compound, symmetry, system, method, remark, result
rhombohedral BaSrPdZn, R3m, -, r²SCAN+SOC, doubtful, mean carrier speed at the Fermi energy 3.353 10⁵ m/s
rhombohedral Pd, R-3m, -, r²SCAN, doubtful, mean carrier speed at the Fermi energy 2.344 10⁵ m/s
hexagonal ZrSe, P63/mmc, -, optB88-vdW, doubtful, mean carrier speed at the Fermi energy 3.578 10⁵ m/s
hexagonal CaAuB, P-6m2, -, rVV10, doubtful, mean carrier speed at the Fermi energy 5.456 10⁵ m/s
trigonal BaLa, P-3m1, fixed BaSr cell, PBEsol, doubtful, mean carrier speed at the Fermi energy 1.747 10⁵ m/s
tetragonal Ni2CuAl, P4/mmm, -, PBEsol, doubtful, mean carrier speed at the Fermi energy 4.351 10⁵ m/s
L12 PtCu3, -, under 3 GPa pressure, HSE06, doubtful, mean carrier speed at the Fermi energy 8.297 10⁵ m/s
cubic MgPd2Al, Fm-3m, -, HSE06, doubtful, mean carrier speed at the Fermi energy 11.33 10⁵ m/s
orthorhombic AlYGaSn, Pmmm, -, r²SCAN+rVV10, -, mean carrier speed at the Fermi energy 7.485 10⁵ m/s
trigonal CV2, P-3m1, uniaxial strain ∥ [11-20]: -1.2%, rVV10, doubtful, mean carrier speed at the Fermi energy 2.067 10⁵ m/s
orthorhombic CuTe, -, -, rVV10, -, mean carrier speed at the Fermi energy 6.628 10⁵ m/s
SrPb2Bi, P4/mmm, +0.8% biaxial strain in the (110) plane, HSE06, -, mean carrier speed at the Fermi energy 6.869 10⁵ m/s; E(ε) − E(0) 0.559 meV per atom; ⟨σ∥⟩ (tension positive) 0.513 GPa
cubic GaSc2Au, Fm-3m, -, r²SCAN-L, doubtful, mean carrier speed at the Fermi energy 3.437 10⁵ m/s
rhombohedral LaPt2Sn, R-3m, -, r²SCAN+SOC, doubtful, mean carrier speed at the Fermi energy 6.498 10⁵ m/s
cubic CuAgZnIn, F-43m, -, PBEsol+SOC, doubtful, mean carrier speed at the Fermi energy 14.54 10⁵ m/s
SrCa2Ga, P4/mmm, -, r²SCAN+rVV10, doubtful, mean carrier speed at the Fermi energy 4.353 10⁵ m/s
tetragonal AgAuIn2, P4/mmm, under 10 GPa pressure, r²SCAN-L, doubtful, mean carrier speed at the Fermi energy 10.37 10⁵ m/s
orthorhombic CaGe, Cmcm, biaxially strained by +3% in the (001) plane, PBEsol, doubtful, mean carrier speed at the Fermi energy 3.774 10⁵ m/s
hexagonal YAg, P63/mmc, -, HSE06, doubtful, mean carrier speed at the Fermi energy 4.705 10⁵ m/s
cubic Pd3Rh, Pm-3m, fixed Pd3Ag cell, HSE06, doubtful, mean carrier speed at the Fermi energy 2.874 10⁵ m/s
PdAuSn, I4mm, on the lattice of AgAuSn, optB88-vdW, doubtful, mean carrier speed at the Fermi energy 8.252 10⁵ m/s
α-Ta2C, -, biaxially strained by -0.8% in the (11-20) plane, r²SCAN, doubtful, mean carrier speed at the Fermi energy 4.623 10⁵ m/s
NiAs-type CrTe, P63/mmc, -, r²SCAN, doubtful, mean carrier speed at the Fermi energy 4.007 10⁵ m/s
Re3Ga, Fm-3m, -, r²SCAN-L, doubtful, mean carrier speed at the Fermi energy 3.363 10⁵ m/s
tetragonal Ca2AgIn, P4/mmm, -, r²SCAN+SOC, doubtful, mean carrier speed at the Fermi energy 5.803 10⁵ m/s
cubic CaZn2Sn, Fm-3m, -, PBEsol, doubtful, mean carrier speed at the Fermi energy 6.660 10⁵ m/s
NbRhAl2, P4/mmm, -, LDA, doubtful, mean carrier speed at the Fermi energy 4.948 10⁵ m/s
tetragonal ZrIr2Li, P4/mmm, -, HSE06, doubtful, mean carrier speed at the Fermi energy 5.404 10⁵ m/s
tetragonal PdAg3, I4/mmm, -, LDA (VWN), doubtful, mean carrier speed at the Fermi energy 10.10 10⁵ m/s
tetragonal Ta2NbIn, P4/mmm, fixed Zr2NbIn cell, OFR2, doubtful, mean carrier speed at the Fermi energy 3.342 10⁵ m/s
WMoAl2, Pmmm, -, optPBE-vdW, doubtful, mean carrier speed at the Fermi energy 5.666 10⁵ m/s
tetragonal Sc2PtAg, P4/mmm, -, HSEsol+SOC, -, mean carrier speed at the Fermi energy 7.016 10⁵ m/s